AM05 predicts that Sr-site Ba in hexagonal RhSrAs [P63/mmc, hexagonal] (site fraction 1/8) has a density of states within about 0.4 eV of the Fermi energy of 0.783 states/eV per atom. PBEsol predicts that a neutral Fe vacancy in Ta2VFe3 [P63/mmc] (36-atom cell) (remark: doubtful) has a density of states within about 0.4 eV of the Fermi energy of 1.257 states/eV per atom, a spin polarization P close to the Fermi level of -4.33 %, a total magnetization of the cell of 6.529 Bohr magnetons and a max. atomic spin moment m_s of 1.206 Bohr magnetons. HSE06 gives tetragonal Rh8V [I4/mmm, tetragonal] (remark: doubtful: it includes the strain energy of another functional's geometry) a ΔE_f of -0.2 eV/atom. HSE06 gives a neutral Mo-on-Ta antisite (site 2 of 2) in ZrTa2MoS8 [Pmm2] (24-atom cell) a density of states within about 0.4 eV of the Fermi energy of 0.156 states/eV per atom, a spin polarization P close to the Fermi level of 32.85 %, a total magnetization of the cell of 2.018 Bohr magnetons and a max. atomic spin moment m_s of 0.367 Bohr magnetons. HISS gives the (110) surface of CsSnSb [C2/m] (8.4 Å film) a calculated min. direct gap of 0.863 eV. HSE06 gives a neutral vacancy on the Ag sublattice in orthorhombic AgPd3 [Cmmm, orthorhombic] (silver-rich, 32 atoms/cell) (remark: doubtful: it includes the strain energy of another functional's geometry) an E_f of 1.3 eV. r2SCAN predicts that a neutral Sn-on-Mg antisite (5-fold site) in SrMg2Sn2 [P4/nmm] (30-atom cell, from the pure elements) has an E_f of 0.9 eV. PBEsol predicts that a neutral vacancy on the O sublattice (site 4 of 4) in monoclinic Ti2ZrCaO7 [C2, monoclinic] (pure-element reservoirs, 33-atom supercell) has an E_f of 6.0 eV. PBEsol predicts that tetragonal Al5NiPd4(110) surface [P4/mmm, tetragonal] (6.3 Å thick film) has a specific surface energy of 1.5 J/m2. MACE-MPA-0 (machine-learned potential) predicts that tetragonal Pd4ZrCa3 [P4/mmm, tetragonal] (remark: without LO-TO splitting) has a maximum zone-center phonon frequency (no LO-TO splitting) of 193 cm-1. LDA predicts that the (101) surface of ScCuOS [P4/nmm] (13.2 Å film) (remark: doubtful: the cells may differ in a second way, such as a distortion that only some of them made, so their differences needn't come from the stated change) has an IP of 4.7 eV. r2SCAN+rVV10 gives Ru-site Fe in cubic RuLa4Mg [F-43m, cubic] (site fraction 1/4) (remark: doubtful: it includes the strain energy of another functional's geometry) a ΔE_sub of 1.9 eV. HSE06 gives neutral interstitial Cu in rhombohedral SnCdNa2Cl6 [R3, rhombohedral] (supercell of 30 atoms) a calculated largest E_g near the Fermi energy of 2.222 eV and a calculated ε(lowest unoccupied) − ε(highest occupied) of 0.000 eV. PBEsol predicts that monoclinic CdAg2SiSSe3(010) surface [Cm, monoclinic] (4.1 Å thick film) has a specific surface energy of 0.4 J/m2. PBEsol gives O-site S in rutile-type ruthenium dioxide (site fraction 1/16) a density of states within about 0.4 eV of the Fermi energy of 0.631 states/eV per atom. r2SCAN-L gives tetragonal CoSc2Si2(100) surface [P4/mbm, tetragonal] (12.2 Å thick film) (remark: doubtful: it includes the strain energy of another functional's geometry) a specific surface energy of 1.8 J/m2. r2SCAN gives tetragonal CuNb5(110) surface [P4/mmm, tetragonal] (9.3 Å thick film) a work function Φ of 4.5 eV. TASK predicts that a 2D form of monoclinic SnSe5 [C2/m, monoclinic] (4 layers thick) has an IP of 5.9 eV. HSE06 gives the (001) surface of BaSiSe3 [C2/m] (5.3 Å film) a specific surface energy of 0.1 J/m2. r2SCAN gives tetragonal Sn2SiGeO8 [I-4m2, tetragonal] a mean atomic volume of 11 Å³/atom. r2SCAN predicts that rhombohedral AlAuS2(10-10) surface [R-3m, rhombohedral] (10.2 Å thick film) (remark: doubtful: the gap is so narrow that the bands may be crossed or inverted) has a calculated min. direct gap of 0.144 eV. r2SCAN+D3(BJ)-ATM gives Bi2SeO6 [Ccce] (remark: doubtful) a m_h* (harmonic average over directions) of 1.626 m₀. BLYP gives the (110) surface of Ba2SrSeO6 [Fm-3m] (5.9 Å film) an IP of 3.4 eV. PBEsol gives a (001) film of MgY2Se3 (about 9 Å thick (on the ordered crystal's own axes), with Dy for the outermost Y) a work function Φ of 2.4 eV. rev-vdW-DF2 gives triclinic Al4Te4BrClI2 [P1, triclinic] a ΔE_f of -0.8 eV/atom. HSE06 predicts that In2ZrF6 [C2/m] (remark: doubtful: it relaxed to a cell whose proportions differ from the given one's by over 8%) has a calculated largest E_g near the Fermi energy of 3.978 eV and a calculated ε(lowest unoccupied) − ε(highest occupied) of 3.978 eV. WC gives the (010) surface of Ta3TiC3Si [Cm] (7.6 Å film) (remark: doubtful: it includes the strain energy of another functional's geometry) a specific surface energy of 3.5 J/m2. r2SCAN predicts that Rb3Na2AuSb2 [R-3m] has a mean atomic volume of 34 Å³/atom. r2SCAN gives the (110) surface of Cr3CAs [Cmcm] (5.6 Å film) (remark: not the ground state; doubtful) a density of states within about 0.2 eV of the Fermi energy of 0.397 states/eV per atom, a spin polarization P close to the Fermi level of 50.45 % and a max. atomic spin moment m_s of 3.097 Bohr magnetons. optB86b-vdW predicts that trigonal Sn2AuCo [P-3m1, trigonal] (remark: doubtful: it includes the strain energy of another functional's geometry) has a ΔE_f of -0.2 eV/atom. PBEsol predicts that tetragonal In4GeS3 [I4/mmm, tetragonal] has a mean atomic volume of 22 Å³/atom. PET-OMat-S (machine-learned potential) gives a neutral vacancy on the I sublattice in tetragonal NbRb2Br4I2 [I4/mmm, tetragonal] (pure-element reservoirs, 36-atom supercell) an E_f of 1.4 eV.